1. RaS₈Zr₄ (P2/m, No. 10): r2SCAN mass per unit volume 3.87 g/cm³, signed distance to the hull of all other phases (positive above) 1 meV/atom, cohesive energy Ec 5.63 eV/atom, N(EF) 0.38 per eV per atom
2. La(OH)Se (P21/m): r2SCAN mass per unit volume 4.93 g/cm³, signed distance to the hull of all other phases (positive above) -25 meV/atom, cohesive energy Ec 5.13 eV/atom
3. Li2PtAl (F-43m): r2SCAN mass per unit volume 7.21 g/cm³, signed distance to the hull of all other phases (positive above) -18 meV/atom, cohesive energy Ec 3.83 eV/atom, N(EF) 0.33 per eV per atom
4. Heusler HfPd₂Sn: r2SCAN mass per unit volume 12.00 g/cm³, signed distance to the hull of all other phases (positive above) 59 meV/atom, cohesive energy Ec 5.16 eV/atom, N(EF) 0.38 per eV per atom
5. AcAu₃ (Fm-3m, No. 225): r2SCAN mass per unit volume 14.11 g/cm³, signed distance to the hull of all other phases (positive above) 110 meV/atom, cohesive energy Ec 4.13 eV/atom, N(EF) 0.20 per eV per atom
6. Cl₆Cs₂LiRh (P-3m1, No. 164): r2SCAN+rVV10 mass per unit volume 3.75 g/cm³, signed distance to the hull of all other phases (positive above) -32 meV/atom, cohesive energy Ec 3.51 eV/atom
7. wurtzite LiF (P63mc): r2SCAN mass per unit volume 2.19 g/cm³, signed distance to the hull of all other phases (positive above) 32 meV/atom, cohesive energy Ec 4.37 eV/atom; vs experiment: LiF (Fm-3m): cohesive energy = 854.33 kJ/mol (298 K); LiF (rock-salt, Fm-3m): density = 2.6 g/cm³
8. CdO₈P₂Th (Pc, No. 7): r2SCAN mass per unit volume 6.18 g/cm³, signed distance to the hull of all other phases (positive above) 19 meV/atom, cohesive energy Ec 5.82 eV/atom